Computed values

1. ruthenium at a Σ3 (112)[1-10] symmetrical tilt grain boundary in face-centered cubic rhodium, replacing Rh, 2.83 solute atoms per nm²: PBEsol + Landauer transport (remark: the same calculation in r2SCAN missed its lab check on pure metals' clean boundaries; the solute hardly binds there; the solute's site lies off the boundary plane; may not be converged) Δγ_GB (specific resistance change from the clean GB) 0.027 fΩ m², RA product 0.412 fΩ m², mean electron reflection probability 48.7 %, Landauer G/A 1.181 ×10¹⁵ S/m²
2. N_i in bcc Mo at the asymmetric Σ75 GB (3 -4 0)/(2 -11 10), 52.2°, position 104 in the MLIP stability order of 147 sites (most stable = 1), coverage of 0.67 solute atoms per nm²: r2SCAN + Landauer transport (remark: this method missed its lab check on pure metals' clean boundaries) Δγ_GB (specific resistance change from the clean GB) 0.068 fΩ m², RA product 1.01 fΩ m², mean electron reflection probability for incidence from the (3 -4 0) grain 54.7 %, mean electron reflection probability for incidence from the (2 -11 10) grain 54.0 %, Landauer G/A 0.5372 ×10¹⁵ S/m²
3. Mo at the coherent Σ3 (112)[1-10] twin STGB of W (bcc), replacing W, 2.71 solute atoms per nm²: PBEsol with spin–orbit coupling + Landauer transport (remark: the same calculation in r2SCAN missed its lab check on pure metals' clean boundaries; may not be converged) Δγ_GB (specific resistance change from the clean GB) -0.020 fΩ m², RA product 1.17 fΩ m², mean electron reflection probability 47.8 %, Landauer G/A 0.4080 ×10¹⁵ S/m²
4. W at the Σ9 (114)[1-10] symmetric tilt boundary in face-centred cubic Ir, replacing Ir, 3.19 solute atoms per nm²: PBEsol with spin–orbit coupling + Landauer transport (remark: the same calculation in r2SCAN missed its lab check on pure metals' clean boundaries; a lower structure may exist; may not be converged) Δγ_GB (specific resistance change from the clean GB) 0.163 fΩ m², RA product 0.747 fΩ m², mean electron reflection probability 59.3 %, Landauer G/A 0.7936 ×10¹⁵ S/m²
5. substitutional Ru (Ni site) at the (011) twin boundary of NiSi in the MnP structure, 3.01 solutes per nm² of boundary: PBEsol + Landauer transport (remark: the same calculation in r2SCAN missed its lab check on pure metals' clean boundaries; may not be converged) Δγ_GB (specific resistance change from the clean GB) 0.43 fΩ m², RA product 2.21 fΩ m², mean electron reflection probability 55.7 %, Landauer G/A 0.2526 ×10¹⁵ S/m²
6. Mo replacing Al at the Σ = 3 (112)[1-10] symmetrical tilt grain boundary in Cu3Au-type Al3Sc, 1.22 solutes per nm² of boundary: LAK + Landauer transport (remark: the same calculation in r2SCAN missed its lab check on pure metals' clean boundaries; may not be converged) Δγ_GB (specific resistance change from the clean GB) 0.050 fΩ m², RA product 1.83 fΩ m², mean electron reflection probability 50.6 %, Landauer G/A 0.2768 ×10¹⁵ S/m²
7. Mg substituting for Si at the (131) twin boundary in C54 TiSi2, 1.37 solute atoms per nm², with a the shortest axis and c the longest: r2SCAN + Landauer transport (remark: this method missed its lab check on pure metals' clean boundaries; may not be converged) Δγ_GB (specific resistance change from the clean GB) -0.25 fΩ m², RA product 1.70 fΩ m², mean electron reflection probability 51.4 %, Landauer G/A 0.3032 ×10¹⁵ S/m²
8. Zn substituting for Al at the Σ3 (111)[1-10] symmetric tilt grain boundary in CsCl-type NiAl, 1.76 solute atoms per nm²: PBEsol + Landauer transport (remark: the same calculation in r2SCAN missed its lab check on pure metals' clean boundaries; the solute hardly binds there; the solute's site lies off the boundary plane; may not be converged) Δγ_GB (specific resistance change from the clean GB) 0.032 fΩ m², RA product 0.712 fΩ m², mean electron reflection probability 43.6 %, Landauer G/A 0.6119 ×10¹⁵ S/m²
9. P-containing Σ7 (0001) CSL twist boundary in hcp Ru, replacing Ru, 0.75 solute atoms per nm²: r2SCAN + Landauer transport (remark: this method missed its lab check on pure metals' clean boundaries; may not be converged) Δγ_GB (specific resistance change from the clean GB) 0.004 fΩ m², RA product 0.632 fΩ m², mean electron reflection probability 51.6 %, Landauer G/A 0.8163 ×10¹⁵ S/m²
10. fcc Cu with F at its Σ27 (115)[1-10] symmetric tilt grain boundary, replacing Cu, 1.0 solute atoms per nm²: PBEsol + Landauer transport (remark: the same calculation in r2SCAN missed its lab check on pure metals' clean boundaries; may depend on the cell's size; may not be converged; the boundary changed form in its last relaxation) Δγ_GB (specific resistance change from the clean GB) 0.084 fΩ m², RA product 0.206 fΩ m², mean electron reflection probability 18.9 %, Landauer G/A 0.9186 ×10¹⁵ S/m²